TlMn3O6 (space group C2/m); r²SCAN+rVV10; bulk modulus K 68 GPa
K2Ti(BO3)2 (space group R-3m); DFT-r2SCAN; ΔHf -2.72 eV atom⁻¹
AgNbS2 (space group P63/mmc); DFT-r2SCAN; magnetic moment 0.00 μB per atom
Tb2NiMnO6 (space group P2_1/c, no. 14); PBEsol+DMFT at 600 K (remark: 4f levels left out); magnetic-ion contribution to the states at the poorer edge of that gap 42 %
NaHgBi (space group P4/nmm, no. 129); DFT-r2SCAN; atomic volume 29.3 Å³ per atom
LiReO4 (space group I-4, no. 82); DFT-HSE06; theoretical E_gap 5.97 eV
NaGe3P3 (space group Pmc21); DD-RSH-CAM with spin-orbit coupling; theoretical DD-RSH-CAM Eg(min. direct) − Eg(fundamental) 0.26 eV
CsMnPO4 (space group R-3, no. 148); r²SCAN+U; ΔHf -2.46 eV atom⁻¹